Calculated properties

[r2SCAN with HSE06 band edges] w-InN, F_N, Δμ_i = 0 for all elements, relative to the elemental phases (remark: an unsure finite-size correction; not checked against measurements): formation energy with the Fermi level at midgap = -4.70 eV, stable charge state q at midgap E_F = 2 e
[PBEsol ΔSCF on r2SCAN geometries] diamond cubic Si, (Sn_Si–B_Si) defect complex, charge -1, atom: Si with 3 Si at 2.34 to 2.35 Å and 1 Sn at 2.56 Å, 2.6 Å from the defect (remark: such values missed their lab check; one k-point can split like atoms by about 0.3 eV; the frozen core may make Si's shifts 10 to 20% too large): Si 2p binding energy shift with respect to the pristine bulk = -0.45 eV
[r2SCAN+rVV10] single Al atom on freestanding graphene with an alternating N/O-substituted divacancy of 4 rim atoms, adsorption minimum, periodically repeated 70-atom sheet: work function on the adatom side of the sheet = 3.96 eV
[LDA] wurtzite GaN with In on 8.33% of the cation sites, (0001) film at -2% biaxial strain, one quasi-random Ga44In4N48 cell, single domain (remark: the same calculation in r2SCAN+rVV10 missed its lab check): substrate-clamped piezoelectric constant d33,f in the out-of-plane direction = 1.50 pm/V
[DD-r2SCAN] baddeleyite-type HfO2, v_Hf, overall spin moment 0 μB when the defect charge is 0, 1 μB when it is -1 (remark: a lower electronic state was found; the carrier changes its orbital on the way; one vibration describes it poorly; such barriers missed their lab check, and real ones can be far lower): activation barrier for capture of an electron at charge 0, Marcus model = 0.07 eV
[r2SCAN] orthorhombic Si2N2O (Cmc21), Ga_i, in the lowest-energy configuration along its migration path (remark: not checked against measurements): lowest principal elastic dipole moment at charge +1 and E_F = E_v (positive sign: defect expands the lattice) = 4.3 eV, elastic dipole tensor, middle principal component, q = +1, E_F at VBM, positive if the defect expands the lattice = 4.5 eV, largest eigenvalue of the defect force-dipole tensor at charge +1, with the Fermi level at the valence band edge (positive when the defect expands the lattice) = 9.8 eV
[rev-vdW-DF2] AlF-covered Ru(0001), supercell area of 1.02 nm²: electron work function at a surface coverage of 13.8 nm⁻² = 5.18 eV, electron work function at a surface coverage of 14.7 nm⁻² = 4.64 eV, electron work function at a surface coverage of 15.7 nm⁻² = 4.24 eV, Δq_Bader per adsorbate (mean, negative for electron gain) at 15.7 nm⁻² = 1.21 e
[r2SCAN] amorphous In-Zn oxide (In:Zn = 5:1), In atom (bonded to 5 O at 2.05 to 2.19 Å), defect-free, quenched sample 2 (remark: such values missed their lab check, which had only other elements; a learned potential made the glass): indium-115 quadrupolar coupling C_Q = -193 MHz, asymmetry η_Q of the quadrupole coupling tensor = 0.60